Compound & Symmetry & System & Functional & Result \\
\hline
Cd2Pb2SeTe3 & Amm2 & - & SOGGA & calculated energy band gap 0.3 eV \\
ZnHgMg₂S₄ & R3m, #160 & - & DFT-PBEsol & Debye characteristic temperature from elastic data 258.6 K \\
BiMnCsCl₆ & P312, #149 & - & DFT-HSE06 & magnetic moment 0.6 μB per atom \\
LiPt₄Sc₅ & P4/mmm, #123 & -2.4% biaxial strain in the (001) plane & DFT-PBEsol & volume 18 Å^3/atom \\